DFT results

Calculations on an O-site vacancy in monoclinic ZrO2 (charge +1, spin 1/2, on the O site with 3 Zr at a mean 2.09 Å, about C1 symmetry, nucleus: Zr with 6 O at 2.04 to 2.26 Å, with the most spin) with hybrid DFT (HSE06) (remark: not checked against measurements) yield a CQ(⁹¹Zr) of -53.9 MHz and a ηQ of 0.51.